Simulation summary

DyAlO$_3$ (perovskite), stress-free Pnma structure, pseudocubic axes a ≤ b ≤ c, single domain, 0 K, constant strain | PBEsol | lowest principal value of the static dielectric constant κ: 16.0 | intermediate principal static relative permittivity: 16.3 | largest eigenvalue of the static dielectric tensor: 17.8
amorphous mixed oxide of indium, gallium and zinc in the atomic proportions 2:1:1, O atom (bonded to 4 In; 2.63 Å from the defect) at an O vacancy holding one H (charge +1; as H on metal; the missing O was bonded to 3 In and 1 Zn; nearest metals In at 1.9 Å, In at 2.2 Å, In at 2.3 Å, Ga at 3.5 Å and Zn at 3.5 Å) | LAK on r²SCAN geometries (remark: such values missed their lab check; a learned potential made the glass; includes a lasting rearrangement of the glass) | ¹⁷O quadrupolar coupling constant C_Q: 3.80 MHz
CHCF$_2$ adsorbed on the Ir(111) surface | optB88-vdW//rev-vdW-DF2 (remark: the same calculation in rev-vdW-DF2 missed its lab check) | E$_{form}$ (ref. CH$_4$(g), HF(g), H$_2$(g)): 2.63 eV
β-Si$_3$N$_4$ (0001) surface without adsorbates, Cl atom (bonded to Si) of intact adsorbed SiCl4, coverage 0.67 × 10¹⁴ cm⁻² | PBEsol ΔSCF on r²SCAN+rVV10 geometries (remark: not checked against measurements; the surface is metastable, as it has a lower form; at best metastable, as a reacted form is lower; less sure, as electrons probably drifted into a level that the hole pulls down) | Cl 2p3/2 core-level shift with respect to Si-bound Cl in gaseous SiCl$_4$: -0.89 eV
hydrogenated amorphous silicon carbide (SiC:H) with 42% H (modelled as Si40C44H60), one H2O molecule | PBE0-D3(BJ) on r²SCAN+rVV10 geometries (remark: not checked against measurements; the glass is a bond-switching model) | energy of solution at the energetically preferred site (w.r.t. the free gas, negative means bound, median of 5 model cells): -0.38 eV
amorphous InGaZnO$_4$ cooled from the melt at 270 K/ps, O atom (bonded to 1 In and 2 Ga at 1.82 to 2.04 Å), quenched, defect-free, sample ID 8 | HSE06 on r²SCAN geometries (remark: such values missed their lab check; a learned potential made the glass) | ¹⁷O quadrupolar coupling constant C_Q: 5.09 MHz
alpha-aluminum(III) oxide, substitutional lithium on the aluminum site ($\mathrm{Li_{Al}}$), charge -2, defect conc. 1E20 cm-3, w/o free-carrier scattering | PBEsol (partly with r²SCAN force constants) + T-matrix and Boltzmann transport (remark: the same calculation in r2SCAN missed its lab check on dopants that give free carriers; the defect's scattering is probably a little low) | in-plane (⊥ c) lattice thermal conductivity at 300 K: 32.4 W/m·K | lattice thermal conductivity along the c axis at 300 K: 33.1 W/m·K
*MoCl$_4$ + *SiH$_3$ → *MoCl$_3$ + *SiH$_3$Cl on Si-terminated tetragonal-phase MoSi$_2$(112) | rev-vdW-DF2 (remark: this method puts whole depositions too far uphill) | surface reaction energy ΔE, each adsorbate in its own cell: -0.93 eV
gaseous FeF3 | PBE0-D3(BJ) | total dipole moment: 0.00 D | highest occupied molecular orbital eigenvalue, ε$_{HOMO}$: -10.47 eV | calculated HOMO–LUMO gap: 5.29 eV | zero-point vibrational energy: 15.6 kJ mol⁻¹ | S° at T = 298 K: 312 J/(mol K) | harmonic vibrational frequency of the most intense IR band: 746 1/cm
c-CeO$_2$(111) (fluorite, Fm-3m, free-standing slab, 5 cation layers), each surface carrying 7 added H$_2$O per 51 Å² | r²SCAN+rVV10 (remark: not checked against measurements) | energy relative to the bulk cubic (fluorite, Fm-3m) phase and free H2O at 0 K: -238.1 meV per cation
amorphous TiO2 with 4.1 OH per nm², MoO2Cl2 adsorbed on a full inhibitor layer of butylphosphonic acid (bound by BuPO3H2 + OH* → PC4H10O3* + H2O; 3.4 per nm²), 1.46 nm² cell, gas at 10 Pa | transition-state theory on r²SCAN+rVV10 (remark: not checked against measurements; one patch of a glass that a learned potential made; with estimated vibrations) | base-10 logarithm of the equilibrium fractional coverage of the intact adsorbate at 400 °C, without reactions: -8.8
*H$_2$O + *I → *HI + *OH on Ru(0001) | RPBE//rev-vdW-DF2 (remark: not checked against measurements) | surface reaction energy ΔE, each adsorbate in its own cell: 1.96 eV
bare RuAl(110), surface Ru atom (bonded to H, 6 Al and 4 Ru; level with the adsorbate-free surface's top heavy atom; one of 2 alike) beside intact adsorbed Al(NMe2)3, coverage 1.00 per nm² | r²SCAN ΔSCF on r²SCAN+rVV10 geometries (remark: its lab check passed, but had no case like this; its calibration, in a metal, may not carry over) | E$_B$(Ru 3d5/2) (E$_F$ = 0, calibrated to one experimental line): 278.59 eV
wurtzite GaN co-doped with Mg (8.33% of cation sites) and Si (8.33% of cation sites), unstressed, one Ga$_{40}$Mg$_4$Si$_4$N$_{48}$ SQS, uniform polarity inversion across the flat-layer hexagonal state | LDA (remark: not checked against measurements) | ferroelectric switching barrier: 428.2 meV per formula unit | energy difference between the reversed and initial states at fixed dopant positions: 2.1 meV per formula unit | spontaneous polarization P$_s$ (half the switched charge along c): 137.2 μC/cm²
gas-phase dissociation NHtBu⁻ → tBu + NH⁻, parent molecule: tert-butylaminyl radical | ωB97M-V//ωB97X-D3(BJ) (remark: not checked against measurements) | ΔE of dissociation at 0 K: 3.72 eV
AlMe3 adsorbed on bare bixbyite In2O3(111), coverage 0.56 per nm², intact | r²SCAN+rVV10 (remark: not checked against measurements; at best metastable, as a reacted form is lower in r2SCAN+rVV10) | adsorption energy referenced to half a gas-phase Al2Me6 dimer: -1.89 eV
the gas-phase dissociative ionization e⁻ + PO2(OH) → PO(OH)⁺ + O + 2 e⁻ | CCSD(T)//ωB97X-D3(BJ) (remark: not checked against measurements) | thermodynamic threshold (T = 0 K): 15.90 eV
wurtzite AlN co-doped with Mg (4.17% of cation sites) and V (2.08% of cation sites), zero pressure, one Al$_{45}$Mg$_2$VN$_{48}$ SQS | r²SCAN+rVV10 | mean BEC of Al perpendicular to c: 2.55 e | mean Born dynamical charge of Al along [0001] or [001] (c axis): 2.71 e | mean BEC of Mg perpendicular to c: 1.82 e | mean Born dynamical charge of Mg along [0001] or [001] (c axis): 1.99 e | mean BEC of V perpendicular to c: 3.02 e | mean Born dynamical charge of V along [0001] or [001] (c axis): 3.63 e
silicon incorporated on nickel sites at the Σ9 symmetric tilt GB (plane (221), rotation axis [1-10]) in CsCl-type NiAl, solute coverage of 4.06 nm⁻² | r²SCAN + Landauer transport (remark: this method missed its lab check on pure metals' clean boundaries; a lower structure may exist; may not be converged) | change in specific resistance relative to the clean grain boundary: 0 fΩ m² | specific resistance: 1.11 fΩ m² | average electron reflection coefficient: 54.1 % | Landauer conductance per unit cross-sectional area: 0.4855 ×10¹⁵ S/m²
Se + W system (two neutral atoms in free space), lowest-lying electronic state obtained | scalar-relativistic r²SCAN | highest occupied molecular orbital (HOMO) energy at r = 1.4 Å: -5.08 eV | highest occupied molecular orbital (HOMO) energy at r = 1.5 Å: -4.93 eV | highest occupied molecular orbital (HOMO) energy at r = 1.6 Å: -4.78 eV | highest occupied molecular orbital (HOMO) energy at r = 1.8 Å: -4.82 eV | highest occupied molecular orbital (HOMO) energy at r = 2 Å: -5.06 eV | highest occupied molecular orbital (HOMO) energy at r = 2.2 Å: -4.29 eV
gas-phase ion-pair formation e⁻ + BCl2(OEt) → BCl2⁻ + OEt⁺ (rearranged) + e⁻ | CCSD(T)//ωB97X-D3(BJ) (remark: not checked against measurements) | thermodynamic threshold (T = 0 K): 10.75 eV
Si-Si bond oxidation by peracetic acid in water (Si cluster model SiH$_2$(OH)-Si(OH)$_3$), explicit solvation by 3 extra waters, 1 molar etchant, oxidation in more than one elementary step | ωB97M-V/C-PCM//B3LYP-D4 (remark: this method missed its lab check) | G$_{rel}$ of the reactant complex (RC) at 25 °C, with the infinitely separated reactants set to zero: 15.1 kJ mol⁻¹ | ΔG‡(TS1) vs. separated reactants (Si–O formation, 25 °C): 86.5 kJ mol⁻¹ | intermediate Gibbs free energy w.r.t. reactants at infinite separation (unbroken bond, 25 °C): 73.4 kJ mol⁻¹ | TS2 free energy at 25 °C referenced to infinitely separated reactants (Si-O bond making, Si-Si and O-O bond breaking): 75.3 kJ mol⁻¹ | Gibbs energy ΔG of the post-reactive complex relative to the reactants at infinite separation (25 °C): -584.3 kJ mol⁻¹
the aqueous cleavage of the Ge-O bond of Ge(OH)F2-OGe(OH)3 (a cluster model of GeO2) by acid hydrolysis with H3O⁺, 3 further explicit waters, etchant at 1 mol/L, associative path | ωB97M-V/C-PCM//B3LYP-D4 (remark: this method missed its lab check; probably too high, as the hydronium must stay beside the bond) | ΔG‡ of TS4 measured from the separated reactants at 25 °C (Ge–O scission and H transfer): 65.3 kJ mol⁻¹ | Gibbs energy ΔG of the post-reactive complex relative to the reactants at infinite separation (25 °C): 51.4 kJ mol⁻¹
SiHCl adsorbed on Si-terminated C54-TiSi2(111) | r²SCAN+rVV10//rev-vdW-DF2 (remark: the same calculation in rev-vdW-DF2 missed its lab check; some starts fell apart, so it may be short-lived) | E$_{form}$ (ref. SiH$_4$(g), HCl(g), H$_2$(g)): -1.34 eV
HCHO adsorbed on the Mo(111) surface | detailed balance with unit sticking on optB88-vdW//rev-vdW-DF2 (remark: the same calculation in rev-vdW-DF2 missed its lab check on binding energies) | log10 k$_{des}$(200 °C) in s⁻¹: -5.7 | log10 k$_{des}$(300 °C) in s⁻¹: -1.7 | log10 k$_{des}$(400 °C) in s⁻¹: 1.0
substitutional Ru at a top-layer Al site of the Al-terminated γ-TiAl(110) surface, Miller indices in the 4-atom cell setting | BEEF-vdW on rescaled rev-vdW-DF2 geometries (remark: the same calculation in rev-vdW-DF2 missed its lab check on pure metals) | substitutional energy of Ru at the Al site (μ_Ru and μ_Al from the pure solids): 0.17 eV | E$_{segr}$ from a like site at 5.5 Å depth to this site (negative if exothermic): 0.35 eV
TiAlN$_2$ (I4$_1$/amd, No. 141), substitutional nickel on the titanium site ($\mathrm{Ni_{Ti}}$), ordered phase of the alloy | r2SCAN | Ni Bader charge: 1.08 e | Ni magnetic moment: 1.50 Bohr magnetons | V$_{rel}$: -0.7 Å^3 | minimum Ni-N distance: 2.10 Å
gas-phase dissociative electron attachment e⁻ + MoEtCl3 → MoEtCl2 + Cl⁻ | PBE0-D3(BJ)//ωB97X-D3(BJ) (remark: not checked against measurements) | thermodynamic threshold (T = 0 K): 0.25 eV
Si(100)-(2×1), with one OH and one H on each dimer, and every OH on the same side of the row, C atom (in a molecule with no bond to the surface; bonded to 3 H and N; one of 2 alike) of intact adsorbed SiMe3(NMe2), coverage 0.85 per nm² | HSE06 ΔSCF on r²SCAN+rVV10 geometries (remark: its lab check passed, but had no case like this) | C 1s XPS peak position on a binding-energy scale zeroed at the adsorbate-free surface's vacuum level and calibrated with one measured line: 290.39 eV
hydroxylated monoclinic HfO$_2$(-111) surface (2.3 terminal OH/nm², 2.3 bridging OH/nm²), C atom (bonded to 3 H and N; one of 2 alike) of intact adsorbed SiMe3(NMe2), coverage 0.76 × 10¹⁴ cm⁻² | r²SCAN ΔSCF on r²SCAN+rVV10 geometries (remark: its lab check passed, but had no case like this) | C 1s XPS peak position on a binding-energy scale zeroed at the adsorbate-free surface's vacuum level and calibrated with one measured line: 290.48 eV
Na + Si system (two neutral atoms in free space), lowest-lying electronic state obtained | scalar-relativistic r²SCAN | highest occupied molecular orbital (HOMO) energy at r = 1.4 Å: -3.94 eV | highest occupied molecular orbital (HOMO) energy at r = 1.5 Å: -3.94 eV | highest occupied molecular orbital (HOMO) energy at r = 1.6 Å: -3.96 eV | highest occupied molecular orbital (HOMO) energy at r = 1.8 Å: -4.07 eV | highest occupied molecular orbital (HOMO) energy at r = 2 Å: -4.20 eV | highest occupied molecular orbital (HOMO) energy at r = 2.2 Å: -4.06 eV
gaseous SiBr2 | ωB97M-V//PBE0-D3(BJ) | spin multiplicity of the lowest-energy spin state: 1